| formula | space group | functional | remark | E_f [eV/atom] |
|---|---|---|---|---|
| monoclinic Sr6AsP2At3 | C2/c | LAK | doubtful: it includes the strain energy of another functional's geometry | -1.61 |
| cubic Li6PO5I | F-43m | LDA | - | -2.38 |
| triclinic BaAg2SnSe3Te | P1 | MS2 | doubtful: it includes the strain energy of another functional's geometry | -0.69 |
| trigonal Pb3HfTiMnO9 | P3m1 | GGA-PBEsol | - | -2.19 |
| orthorhombic Sn4SiGe3 | Pmm2 | OFR2 | doubtful: it includes the strain energy of another functional's geometry | 0.09 |
| orthorhombic Sr4Ru2CoNiSi4 | Aem2 | GGA-PBEsol | - | -0.55 |
| monoclinic Ni3AuSn3 | Cm | r²SCAN | doubtful: it includes the strain energy of another functional's geometry | -0.10 |
| Zr3PtPdNiAl3 | P-62c | TM | doubtful: it includes the strain energy of another functional's geometry | -0.79 |